Computed values

We ran WC on VRu2Si (Fm-3m) (remark: not the ground state) and found that its DOS within ~0.2 eV of E_F is 0.812 states/eV per atom, its avg. Fermi velocity v_F is 1.993 10⁵ m/s, its spin polarisation in the vicinity of the Fermi level is 74.76 % and its largest local spin magnetic moment μ_spin is 0.799 Bohr magnetons.
We ran r2SCAN on Sr2CdO3 (I4/mmm) (at 8 GPa) and found that its lowest ω_opt(Γ) (< 0 if imaginary) is 91.97 cm⁻¹, its relative permittivity ε_r (electronic contribution, averaged over directions) is 4.208, its directionally averaged long-wavelength refractive index is 2.051 and its n_e − n_o is 0.004.